Simulation summary

## AsOF (space group Pna21), +3% uniaxial strain along [001], other dimensions held
LDA results
remark: doubtful: it relaxed to a cell whose proportions differ from the given one's by over 8%
uniaxial stress, positive in tension: 0.730 GPa